Calculated properties

When PtPd3Ge2Si2 (space group Pm) is calculated with DFT (LDA), the density of states within about 0.4 eV of the Fermi level is 0.269 states/eV per atom. When HfScN$_2$ (space group P4/mmm) is calculated with DFT-r2SCAN, the density of states within about 0.4 eV of the Fermi level is 0.199 states/eV per atom, the highest zone-centre vibration of the computed cell is 517.7 cm⁻¹ and the energy of mixing from HfN and ScN in the Fm-3m structure is -86.99 meV/atom. When a neutral silicon vacancy ($\mathrm{Vac_{Si}}$) (site 4 of 7) in VW$_4$Ge$_3$Si$_7$ (space group Cm) (30 atoms/cell) is calculated with DFT-PBEsol, the density of states within about 0.4 eV of the Fermi level is 0.386 states/eV per atom. When Cs2HgGeCl6 (space group Amm2) is calculated with DFT-r2SCAN, the density of states within about 0.4 eV of the Fermi level is 0.036 states/eV per atom. When ordered Zr$_{0.4}$Ti$_{0.6}$N (space group R$\bar{3}$m) is calculated with PBEsol+U, the density of states within about 0.4 eV of the Fermi level is 0.383 states/eV per atom. We ran AM05 on CoCuAl$_2$ (space group Cmmm) (remark: doubtful) and found that its density of states within about 0.4 eV of the Fermi level is 0.614 states/eV per atom. We ran DFT-PBE on a neutral native zirconium interstitial ($\mathrm{Zr_{i}}$) in hcp zirconium (36 atoms/cell) and found that its density of states within about 0.4 eV of the Fermi level is 1.120 states/eV per atom. We ran DFT-r2SCAN on SrEuSiGe3 (space group Imm2) and found that its density of states within about 0.4 eV of the Fermi level is 0.987 states/eV per atom, its spin polarisation near the Fermi level is 72.54 % and its largest spin moment on one atom is 6.463 μB. We ran DFT-r2SCAN on Cl substituting for S (site 2 of 3) in Ti5S8 (space group C2/m) (1 in 16) and found that its density of states within about 0.4 eV of the Fermi level is 0.584 states/eV per atom. We ran DFT-PBE on neutral aluminum on the cobalt site ($\mathrm{Al_{Co}}$) in cobalt aluminide (space group P2$_1$3) (32 atoms/cell) and found that its density of states within about 0.4 eV of the Fermi level is 0.808 states/eV per atom, its spin polarisation near the Fermi level is -7.60 % and its largest spin moment on one atom is 0.363 μB. We ran DFT-PBE on a neutral H interstitial in Ti2C (space group Fd-3m) (24-atom cell) and found that its density of states within about 0.4 eV of the Fermi level is 0.502 states/eV per atom. When arsenic replacing silicon ($\mathrm{As_{Si}}$) (site 2 of 2) in 6R-calcium disilicide (1 out of 16) is calculated with r²SCAN+D3(BJ), the density of states within about 0.4 eV of the Fermi level is 0.238 states/eV per atom. When Fe$_4$Pt$_5$Ni$_7$ (space group Cmm2) is calculated with DFT-PBEsol, the density of states within about 0.4 eV of the Fermi level is 0.930 states/eV per atom, the spin polarisation near the Fermi level is -47.25 % and the largest spin moment on one atom is 3.047 μB. When cadmium replacing aluminum ($\mathrm{Cd_{Al}}$) (next to 9 Al and 5 Ru) in Ru$_2$Al$_3$ (space group I4/mmm) (1 out of 27) is calculated with DFT-r2SCAN, the density of states within about 0.4 eV of the Fermi level is 0.307 states/eV per atom. We ran DFT-PBEsol on a neutral molybdenum vacancy ($\mathrm{V_{Mo}}$) in cubic Laves phase HfMo$_2$ (24 atoms/cell) and found that its density of states within about 0.4 eV of the Fermi level is 0.778 states/eV per atom. We ran DFT-r2SCAN on ordered Pt$_2$Ge$_{0.5}$Si$_{0.5}$ (space group Cmmm) and found that its density of states within about 0.4 eV of the Fermi level is 0.251 states/eV per atom. We ran DFT-PBE on a neutral germanium vacancy ($\mathrm{V_{Ge}}$) in ordered W$_{0.5}$Mo$_{0.5}$Ge$_{0.5}$Si$_{1.5}$ (space group Amm2) (36 atoms/cell) and found that its density of states within about 0.4 eV of the Fermi level is 0.305 states/eV per atom. We ran DFT-r2SCAN on a neutral tellurium vacancy ($\mathrm{V_{Te}}$) in SnSb$_2$S$_2$Te$_2$ (space group R$\bar{3}$m) (28 atoms/cell) and found that its density of states within about 0.4 eV of the Fermi level is 0.358 states/eV per atom. We ran DFT (LDA) on silver replacing lead ($\mathrm{Ag_{Pb}}$) in CaBi$_2$Pb (space group P4/mmm) (25% Ag-doped) and found that its density of states within about 0.4 eV of the Fermi level is 0.458 states/eV per atom. We ran r²SCAN+D3(BJ) on arsenic replacing sulfur ($\mathrm{As_{S}}$) (site 1 of 7) in NbW$_3$S$_7$Se (space group P3m1) (1 out of 21) (remark: doubtful: the average over energy may be far from the value at the Fermi level itself, and can even change the other way) and found that its density of states within about 0.4 eV of the Fermi level is 0.215 states/eV per atom. We ran BLYP on IrAl (space group P3m1) (biaxially strained by -3% in the (0001) plane) and found that its density of states within about 0.4 eV of the Fermi level is 0.537 states/eV per atom. We ran DFT-PBE on antimony replacing mercury ($\mathrm{Sb_{Hg}}$) in mercury chromium sulfide (space group I4$_1$/amd) (1 out of 4) (remark: doubtful) and found that its density of states within about 0.4 eV of the Fermi level is 0.179 states/eV per atom and its spin polarisation near the Fermi level is -17.84 %. When arsenic replacing germanium ($\mathrm{As_{Ge}}$) (site 1 of 4) in ordered W$_{0.6}$Mo$_{0.4}$Ge$_{0.8}$Si$_{1.2}$ (space group I4mm) (25% As-doped) is calculated with rSCAN, the density of states within about 0.4 eV of the Fermi level is 0.218 states/eV per atom. When F substituting for O in Y2CO (space group R-3m) (1 in 7) is calculated with DFT (LDA) (remark: doubtful: the average over energy may be far from the value at the Fermi level itself, and can even change the other way), the density of states within about 0.4 eV of the Fermi level is 0.112 states/eV per atom. When titanium replacing scandium ($\mathrm{Ti_{Sc}}$) (8-fold site) in Sc$_5$Si$_3$ (space group P6$_3$/mcm) (10% Ti-doped) is calculated with DFT-PBEsol (remark: doubtful: the average over energy may be far from the value at the Fermi level itself, and can even change the other way), the density of states within about 0.4 eV of the Fermi level is 0.773 states/eV per atom. When ruthenium replacing iridium ($\mathrm{Ru_{Ir}}$) in gamma-brass Ir$_2$Zn$_{11}$ (1 out of 4) is calculated with LAK (remark: doubtful), the density of states within about 0.4 eV of the Fermi level is 0.359 states/eV per atom. When a neutral nitrogen vacancy ($\mathrm{V_{N}}$) in NbZrCN (space group P4/mmm) (32 atoms/cell) is calculated with TPSS, the density of states within about 0.4 eV of the Fermi level is 0.370 states/eV per atom. We ran DFT-r2SCAN on Ti substituting for V in MnVO4 (space group Cmmm) (25% Ti) (remark: doubtful) and found that its density of states within about 0.4 eV of the Fermi level is 0.196 states/eV per atom and its spin polarisation near the Fermi level is 85.79 %. When a neutral native oxygen interstitial ($\mathrm{O_{i}}$) in WRuIr$_2$O$_8$ (space group Cmmm) (24 atoms/cell) is calculated with DFT-PBE, the density of states within about 0.4 eV of the Fermi level is 0.402 states/eV per atom. When copper replacing gold ($\mathrm{Cu_{Au}}$) in B2 MgAu (space group Pm$\bar{3}$m) (1 out of 16) is calculated with DFT-r2SCAN, the density of states within about 0.4 eV of the Fermi level is 0.267 states/eV per atom. We ran r²SCAN+rVV10 on germanium replacing phosphorus ($\mathrm{Ge_{P}}$) (next to 1 Al, 2 B and 1 P) in AlBP$_2$ (space group C2/m) (1 out of 24) and found that its density of states within about 0.4 eV of the Fermi level is 0.073 states/eV per atom. We ran PBE+D3(BJ) on bismuth replacing molybdenum ($\mathrm{Bi_{Mo}}$) in NbMoS$_2$Se$_2$ (space group P$\bar{6}$m2) (1 out of 4) (remark: doubtful) and found that its density of states within about 0.4 eV of the Fermi level is 0.605 states/eV per atom.